DFT results

We ran LDA on Ca6Sr2Si3Ge (Pm) (remark: doubtful: it includes the strain energy of another functional's geometry) and found that its SrCa3Ge2–SrCa3Si2 mixing energy (Pmc21 endmembers as reference) is -0.322 meV per atom.
When Ca3SrSiGe (Pm) is calculated with GGA-PBEsol, the SrCa3Ge2–SrCa3Si2 mixing energy (Pmc21 endmembers as reference) is 0.084 meV per atom.